Simulation summary

one-shot HSE06 on r2SCAN+rVV10 orbitals and geometries gives a free-standing (101) film of 6 cation layers cut from rutile (P42/mnm) TiO2 (2×1 cell, with 2 × (O replaced by NH) on each face per 50 Å² cell) (remark: not checked against measurements; sensitive to the arrangement of H; the k-mesh can miss a band edge) an ionisation energy (mean of both faces) of 6.98 eV.
r2SCAN+rVV10 gives a free-standing (111) film of 4 cation layers cut from non-polar orthorhombic (Pbcn) HfO2 (indexed on a 4.9 × 5.7 × 5.2 Å cell, bare) (remark: not checked against measurements; it may have no barrier to the lower form; only metastable; the k-mesh can miss a band edge) an ionisation energy (mean of both faces) of 7.04 eV, an electron affinity (mean of both faces) of 2.48 eV and a computed band gap (counting any surface states) of 4.56 eV.
one-shot HSE06 on r2SCAN+rVV10 orbitals and geometries predicts that a free-standing θ-Al2O3(010) slab (C2/m) with 3 cation layers (indexing cell: 11.8 × 2.9 × 5.6 Å, adsorbates: none) (remark: not checked against measurements; the film left that phase as it relaxed, and what it became depends on the search; the k-mesh can miss a band edge) has an ionisation energy (mean of both faces) of 8.70 eV, an electron affinity (mean of both faces) of 3.12 eV and a computed band gap (counting any surface states) of 5.58 eV.
one-shot HSE06 on r2SCAN+rVV10 orbitals and geometries gives an m-Hf0.5Zr0.5O2 (001) slab in vacuum (P21/c, 6 cation layers) (layered Hf/Zr ordering, 2 adsorbed H2O per face, 27 Å² surface cell) (remark: this method missed its lab check; sensitive to the arrangement of H; the k-mesh can miss a band edge) an ionisation energy (from the bulk band edge, face with the higher vacuum level) of 7.19 eV and an ionisation energy (from the bulk band edge, face with the lower vacuum level) of 6.94 eV.
HSE06 on r2SCAN+rVV10 geometries gives a vacuum-separated ZrO2 (001) slab containing 3 cation planes and constructed from the non-centrosymmetric orthorhombic structure (space group Pca2_1) (2 adsorbed H2O per face in a 27 Å² cell, negative face given 1 H⁺ taken from the positive face, polar direction c) (remark: not checked against measurements; sensitive to the arrangement of H; the k-mesh can miss a band edge) an ionisation energy (polarization's positive face) of 6.82 eV, an ionisation energy (polarization's negative face) of 6.44 eV, an electron affinity (polarization's positive face) of 1.24 eV, an electron affinity (polarization's negative face) of 0.87 eV and a computed band gap (counting any surface states) of 5.58 eV.
r2SCAN+rVV10 predicts that a free-standing rock-salt (Fm-3m) MgO(100) slab with 8 cation layers (bare slab, in-plane cell relaxed, areas from the unrelaxed cell) (remark: not checked against measurements; the k-mesh can miss a band edge) has an ionisation energy (mean of both faces) of 5.47 eV, an electron affinity (mean of both faces) of 1.16 eV and a computed band gap (counting any surface states) of 4.32 eV.
r2SCAN+rVV10 predicts that an unsupported 6-cation-layer slab model of the rutile (P42/mnm) SnO2 (101) surface (with 1 adsorbed NH3 per face in a 27 Å² surface unit cell) (remark: not checked against measurements; sensitive to the arrangement of H; the k-mesh can miss a band edge) has an ionisation energy (mean of both faces) of 5.13 eV, an electron affinity (mean of both faces) of 3.41 eV and a computed band gap (counting any surface states) of 1.72 eV.